formula & symmetry & theory & remark & maximum atom-resolved spin moment [Bohr magnetons] \\
\hline
Cl$_6$MgV$_2$ & C2/m & r²SCAN+D3(BJ) & not the ground state & 2.621 \\